Calculated properties

Task: estimate the r²SCAN on r²SCAN+rVV10 geometries result for a surface Ni atom (bonded to 6 Al and 4 Ni, and to Ti of the adsorbate; 0.1 Å below the adsorbate-free surface's top heavy atom) beside intact adsorbed TiI4 on bare NiAl(110) (coverage 1.08 per nm²) (remark: at best metastable, as a reacted form is lower).
Answer: Bader atomic charge q(Ni) in the electronic ground state -2.08 e and net Bader charge of the core-ionized nickel atom, core-hole charge included -1.36 e

Task: estimate the r²SCAN on r²SCAN+rVV10 geometries result for a surface Ni atom (bonded to 4 Si, and to Cl of the adsorbate; 0.2 Å above the adsorbate-free surface's top heavy atom) beside reacted WCl6 (split into Cl4W (on Ni and Si) and 2 × Cl (on Si)) on clean NiSi(010) (Pnma setting, b the shortest axis) (adsorbed at an areal density of 0.89/nm²) (remark: the thin slab distorts; the surface is metastable, as it has a lower form; other products may be lower).
Answer: Bader atomic charge q(Ni) in the electronic ground state -0.27 e and net Bader charge of the core-ionized nickel atom, core-hole charge included 0.08 e

Task: estimate the r2SCAN result for Ni on Ti's site in TiC in Fm-3m.
Answer: q_Bader(Ni) 0.79 e, μ(Ni) 0.0 μB, defect relaxation volume -3.0 Å³ and minimum Ni-C distance 2.13 Å